Bi3Te4 (space group R-3m) | r2SCAN+rVV10 | imaginary dielectric function ε_2 (interband only) at 0.5 eV 75 | imaginary dielectric function ε_2 (interband only) at 0.75 eV 31 | imaginary dielectric function ε_2 (interband only) at 1 eV 14 | imaginary dielectric function ε_2 (interband only) at 1.25 eV 9.4 | imaginary dielectric function ε_2 (interband only) at 1.5 eV 27 | imaginary dielectric function ε_2 (interband only) at 2 eV 58
pyrite-type PbO2 | r2SCAN | imaginary dielectric function ε_2 (interband only) at 3 eV 3.1 | imaginary dielectric function ε_2 (interband only) at 5 eV 6.6
RhO2 (space group P42/mnm) | r2SCAN | imaginary dielectric function ε_2 (interband only) at 0.5 eV 15 | imaginary dielectric function ε_2 (interband only) at 0.75 eV 12 | imaginary dielectric function ε_2 (interband only) at 1 eV 9.3 | imaginary dielectric function ε_2 (interband only) at 1.25 eV 11 | imaginary dielectric function ε_2 (interband only) at 1.5 eV 8.8 | imaginary dielectric function ε_2 (interband only) at 2 eV 3.4
Mg-Au-In compound Mg8Au2In (space group Imm2) | r2SCAN | imaginary dielectric function ε_2 (interband only) at 3 eV 7.5 | imaginary dielectric function ε_2 (interband only) at 5 eV 1.9
Y-Pt compound YPt3 (space group P63/mmc) | r2SCAN | imaginary dielectric function ε_2 (interband only) at 3 eV 22 | imaginary dielectric function ε_2 (interband only) at 5 eV 8.7
La-Y-Al compound LaYAl2 (space group Imm2) | r2SCAN | imaginary dielectric function ε_2 (interband only) at 3 eV 13 | imaginary dielectric function ε_2 (interband only) at 5 eV 7.6
Zr-Ta-W compound ZrTaW4 (space group F-43m) | r2SCAN | imaginary dielectric function ε_2 (interband only) at 3 eV 25 | imaginary dielectric function ε_2 (interband only) at 5 eV 14
zirconium nickel phosphide Zr2Ni12P7 (space group P-6) | r2SCAN | imaginary dielectric function ε_2 (interband only) at 3 eV 13 | imaginary dielectric function ε_2 (interband only) at 5 eV 7.9
Ba-Pd-Cu compound Ba4PdCu3 (space group Pmm2) | r2SCAN | imaginary dielectric function ε_2 (interband only) at 0.5 eV 28 | imaginary dielectric function ε_2 (interband only) at 0.75 eV 20 | imaginary dielectric function ε_2 (interband only) at 1 eV 21 | imaginary dielectric function ε_2 (interband only) at 1.25 eV 19 | imaginary dielectric function ε_2 (interband only) at 1.5 eV 18 | imaginary dielectric function ε_2 (interband only) at 2 eV 10
Sr-Zn-Ga compound Sr2ZnGa (space group Fm-3m) | r2SCAN | imaginary dielectric function ε_2 (interband only) at 0.5 eV 29 | imaginary dielectric function ε_2 (interband only) at 0.75 eV 29 | imaginary dielectric function ε_2 (interband only) at 1 eV 18 | imaginary dielectric function ε_2 (interband only) at 1.25 eV 18 | imaginary dielectric function ε_2 (interband only) at 1.5 eV 16 | imaginary dielectric function ε_2 (interband only) at 2 eV 14
BaAg2Si2 (space group P4/nmm) | r2SCAN | imaginary dielectric function ε_2 (interband only) at 3 eV 9.2 | imaginary dielectric function ε_2 (interband only) at 5 eV 6.9
Sr-Au compound Sr3Au8 (space group Immm) | r2SCAN | imaginary dielectric function ε_2 (interband only) at 3 eV 7.1 | imaginary dielectric function ε_2 (interband only) at 5 eV 4.9
iridium gallium boride IrGaB (space group Cmcm) | r2SCAN | imaginary dielectric function ε_2 (interband only) at 0.5 eV 20 | imaginary dielectric function ε_2 (interband only) at 0.75 eV 22 | imaginary dielectric function ε_2 (interband only) at 1 eV 16 | imaginary dielectric function ε_2 (interband only) at 1.25 eV 15 | imaginary dielectric function ε_2 (interband only) at 1.5 eV 15 | imaginary dielectric function ε_2 (interband only) at 2 eV 18
magnesium palladium antimonide MgPd2Sb (space group P4/mmm) | r2SCAN | imaginary dielectric function ε_2 (interband only) at 0.5 eV 22 | imaginary dielectric function ε_2 (interband only) at 0.75 eV 32 | imaginary dielectric function ε_2 (interband only) at 1 eV 22 | imaginary dielectric function ε_2 (interband only) at 1.25 eV 11 | imaginary dielectric function ε_2 (interband only) at 1.5 eV 8.3 | imaginary dielectric function ε_2 (interband only) at 2 eV 6.5
hafnium titanium tantalum nitride Hf2TiTaN (space group P4/mmm) | r2SCAN | imaginary dielectric function ε_2 (interband only) at 0.5 eV 42 | imaginary dielectric function ε_2 (interband only) at 0.75 eV 37 | imaginary dielectric function ε_2 (interband only) at 1 eV 30 | imaginary dielectric function ε_2 (interband only) at 1.25 eV 28 | imaginary dielectric function ε_2 (interband only) at 1.5 eV 26 | imaginary dielectric function ε_2 (interband only) at 2 eV 21
Hf-Zn-Ga compound Hf3Zn4Ga2 (space group C2/m) | r2SCAN | imaginary dielectric function ε_2 (interband only) at 3 eV 13 | imaginary dielectric function ε_2 (interband only) at 5 eV 13
Mg3CuAu12 (space group P4/mmm) | r2SCAN | imaginary dielectric function ε_2 (interband only) at 0.5 eV 86 | imaginary dielectric function ε_2 (interband only) at 0.75 eV 31 | imaginary dielectric function ε_2 (interband only) at 1 eV 13 | imaginary dielectric function ε_2 (interband only) at 1.25 eV 6.9 | imaginary dielectric function ε_2 (interband only) at 1.5 eV 4.7 | imaginary dielectric function ε_2 (interband only) at 2 eV 4.2
Fe-Pd-Au compound FePd2Au (space group P4/mmm) | r2SCAN | imaginary dielectric function ε_2 (interband only) at 3 eV 12 | imaginary dielectric function ε_2 (interband only) at 5 eV 5.1
Hf4BiAsP2 (space group P-6m2) | r2SCAN | imaginary dielectric function ε_2 (interband only) at 0.5 eV 60 | imaginary dielectric function ε_2 (interband only) at 0.75 eV 44 | imaginary dielectric function ε_2 (interband only) at 1 eV 35 | imaginary dielectric function ε_2 (interband only) at 1.25 eV 30 | imaginary dielectric function ε_2 (interband only) at 1.5 eV 25 | imaginary dielectric function ε_2 (interband only) at 2 eV 15
Ag4AuSb (space group Pm) | r2SCAN | imaginary dielectric function ε_2 (interband only) at 3 eV 8.7 | imaginary dielectric function ε_2 (interband only) at 5 eV 4.3
Ni-Ir-Zn compound NiIr2Zn (space group Cm) | r2SCAN | imaginary dielectric function ε_2 (interband only) at 3 eV 18 | imaginary dielectric function ε_2 (interband only) at 5 eV 6.7
Ti10Ge3Si3 (space group P-62m) | r2SCAN | imaginary dielectric function ε_2 (interband only) at 0.5 eV 46 | imaginary dielectric function ε_2 (interband only) at 0.75 eV 35 | imaginary dielectric function ε_2 (interband only) at 1 eV 29 | imaginary dielectric function ε_2 (interband only) at 1.25 eV 28 | imaginary dielectric function ε_2 (interband only) at 1.5 eV 30 | imaginary dielectric function ε_2 (interband only) at 2 eV 23
Sc2V4Si3C3 (space group C2/c) | r2SCAN | imaginary dielectric function ε_2 (interband only) at 0.5 eV 93 | imaginary dielectric function ε_2 (interband only) at 0.75 eV 57 | imaginary dielectric function ε_2 (interband only) at 1 eV 38 | imaginary dielectric function ε_2 (interband only) at 1.25 eV 27 | imaginary dielectric function ε_2 (interband only) at 1.5 eV 23 | imaginary dielectric function ε_2 (interband only) at 2 eV 17
barium iridium silicide BaIr3Si2 (space group P6/mmm) | r2SCAN | imaginary dielectric function ε_2 (interband only) at 0.5 eV 85 | imaginary dielectric function ε_2 (interband only) at 0.75 eV 46 | imaginary dielectric function ε_2 (interband only) at 1 eV 24 | imaginary dielectric function ε_2 (interband only) at 1.25 eV 20 | imaginary dielectric function ε_2 (interband only) at 1.5 eV 16 | imaginary dielectric function ε_2 (interband only) at 2 eV 12
Ca-Pd-Zn compound CaPd2Zn10 (space group Fmmm) | r2SCAN | imaginary dielectric function ε_2 (interband only) at 0.5 eV 167 | imaginary dielectric function ε_2 (interband only) at 0.75 eV 78 | imaginary dielectric function ε_2 (interband only) at 1 eV 49 | imaginary dielectric function ε_2 (interband only) at 1.25 eV 29 | imaginary dielectric function ε_2 (interband only) at 1.5 eV 19 | imaginary dielectric function ε_2 (interband only) at 2 eV 12
BaCaMg2 (space group P4/mmm) | r2SCAN | imaginary dielectric function ε_2 (interband only) at 0.5 eV 88 | imaginary dielectric function ε_2 (interband only) at 0.75 eV 33 | imaginary dielectric function ε_2 (interband only) at 1 eV 17 | imaginary dielectric function ε_2 (interband only) at 1.25 eV 10 | imaginary dielectric function ε_2 (interband only) at 1.5 eV 9.4 | imaginary dielectric function ε_2 (interband only) at 2 eV 12
HfZr (space group Pmma) | r2SCAN | imaginary dielectric function ε_2 (interband only) at 0.5 eV 22 | imaginary dielectric function ε_2 (interband only) at 0.75 eV 44 | imaginary dielectric function ε_2 (interband only) at 1 eV 44 | imaginary dielectric function ε_2 (interband only) at 1.25 eV 33 | imaginary dielectric function ε_2 (interband only) at 1.5 eV 33 | imaginary dielectric function ε_2 (interband only) at 2 eV 29
Ti-Co-Ga compound Ti5Co4Ga (space group P4/mmm) | r2SCAN | imaginary dielectric function ε_2 (interband only) at 3 eV 25 | imaginary dielectric function ε_2 (interband only) at 5 eV 9.4
BiSb2 (space group Cm) | r2SCAN+rVV10 | imaginary dielectric function ε_2 (interband only) at 3 eV 11 | imaginary dielectric function ε_2 (interband only) at 5 eV 4.0
lanthanum palladium phosphide La2Pd3P (space group Fmmm) | r2SCAN | imaginary dielectric function ε_2 (interband only) at 0.5 eV 40 | imaginary dielectric function ε_2 (interband only) at 0.75 eV 29 | imaginary dielectric function ε_2 (interband only) at 1 eV 26 | imaginary dielectric function ε_2 (interband only) at 1.25 eV 26 | imaginary dielectric function ε_2 (interband only) at 1.5 eV 22 | imaginary dielectric function ε_2 (interband only) at 2 eV 16
La4ZnSe2S (space group P2/m) | r2SCAN+rVV10 | imaginary dielectric function ε_2 (interband only) at 0.5 eV 41 | imaginary dielectric function ε_2 (interband only) at 0.75 eV 29 | imaginary dielectric function ε_2 (interband only) at 1 eV 29 | imaginary dielectric function ε_2 (interband only) at 1.25 eV 23 | imaginary dielectric function ε_2 (interband only) at 1.5 eV 14 | imaginary dielectric function ε_2 (interband only) at 2 eV 5.4
AsSe (space group P-3m1) | r2SCAN+rVV10 | imaginary dielectric function ε_2 (interband only) at 3 eV 27 | imaginary dielectric function ε_2 (interband only) at 5 eV 4.5